DFT results

| formula | symmetry | system | theory | remark | result |
|---|---|---|---|---|---|
| monoclinic TaV2N | C2/m | (010) face, 8.7 Å slab | DFT-LDA | doubtful: it includes the strain energy of another functional's geometry | surface formation energy 2.87 J m⁻² |
| tetragonal ZrV2B2 | I4/mmm | - | GGA-PBEsol | - | average volume per atom 11.4 Å³ per atom |
| tetragonal LaPd5Al2 | I4/mmm | - | GGA-PBEsol | without LO-TO splitting | maximum zone-center phonon frequency (no LO-TO splitting) 331 cm-1 |
| rhombohedral Cu2TeBr6 | R-3 | nanosheet, 2 monolayers | DFT-LDA | - | EA 4.70 eV |
| hexagonal MoIr3 | P6_3/mmc | - | PET-MAD-S 1.6 (machine-learned potential) | - | ΔH_f -0.36 eV atom⁻¹ |
| monoclinic VNbO4 | C2/m | - | PBEsol+DMFT | - | theoretical VBM–CBM gap 1.33 eV |
| rhombohedral Sr2SnI6 | R-3m | neutral Sn interstitial, supercell of 36 atoms | r²SCAN+D3(BJ) | doubtful | total spin magnetic moment of the cell 0.192 Bohr magnetons; largest local magnetic moment (spin contribution) 0.045 Bohr magnetons |
| IrNi2 | I4/mmm | - | WC | - | near-Fermi-level density of states (DOS, window half-width ≈ 0.4 eV) 1.667 states/eV per atom |
| monoclinic Sc8C2O | C2/m | neutral H interstitial, 33-atom host supercell, chemical potentials taken from the elemental phases | PET-OMAD-S (machine-learned potential) | - | E_form -0.94 eV |
| orthorhombic Ca2Ag5Zn5 | Pmmm | Sr on the Ca site (next to 10 Ag and 8 Zn), site fraction 1/4 | vdW-DF2 | doubtful: it includes the strain energy of another functional's geometry | substitution energy -0.16 eV |
| trigonal BaCo2F6 | P-31m | (11-20) face, 10.6 Å slab | HSE | - | ionisation energy 6.86 eV |
| orthorhombic Ag2TeS2Se | Cmc2_1 | (010) face, 8.4 Å slab | GGA-PBEsol | - | theoretical lowest direct band-gap energy E_dir 0.994 eV |
| SrCa2Mg2Ga2 | R-3m | (11-20) surface, 9.7 Å film | r²SCAN+SOC | - | WF 3.30 eV |
| monoclinic MnZnF4 | P2_1/c | - | GGA-PBEsol | not the ground state | average volume per atom 12.3 Å³ per atom |
| orthorhombic LaYbS3 | Cmcm | Sr on the La site, site fraction 1/6 | HSE | - | near-Fermi-level density of states (DOS, window half-width ≈ 0.4 eV) 0.560 states/eV per atom |
| tetragonal Na2BeGeSe4 | I-4 | neutral Na vacancy (site 2 of 2), 32-atom host supercell, chemical potentials taken from the elemental phases | r²SCAN | - | E_form 3.33 eV |
| tetragonal MgAc2O4 | I4/mmm | neutral O vacancy (next to 2 Mg), 35-atom host supercell, chemical potentials taken from the elemental phases | GGA-PBEsol | - | E_form 6.04 eV |
| ZrTiSe2Te2 | - | Ta on the Zr site in a sheet, site fraction 1/12 | GGA-PBEsol | - | a 3.647 Å; unit-cell parameter b 6.338 Å; vertical height h between the lowest and highest atoms 3.676 Å; mean dopant–neighbour distance over the 6 closest atoms 2.642 Å; per-atom area change ΔA/A_0 -0.619 % |
| rhombohedral RbPdF6 | R-3m | (11-20) face, 7.7 Å slab | HSE | doubtful: it includes the strain energy of another functional's geometry | surface formation energy 0.02 J m⁻² |
| YCu4Zn2 | I4/mmm | (101) surface, 3.9 Å film | r²SCAN | - | WF 4.48 eV |
| HfZr3S6Se2 | Cm | - | r²SCAN+rVV10 | - | ΔH_f -1.80 eV atom⁻¹ |
| tetragonal TaFePt2 | I4/mmm | - | GGA-PBEsol | - | average volume per atom 14.5 Å³ per atom |
| YZrMo4 | F-43m | - | r²SCAN | - | near-Fermi-level density of states (DOS, window half-width ≈ 0.4 eV) 0.866 states/eV per atom |
| tetragonal MgCe2Cu2 | P4/mbm | - | r²SCAN+SOC | - | near-Fermi-level density of states (DOS, window half-width ≈ 0.2 eV) 1.357 states/eV per atom; largest local magnetic moment (spin contribution) 0.854 Bohr magnetons; maximum absolute local orbital moment 0.219 Bohr magnetons |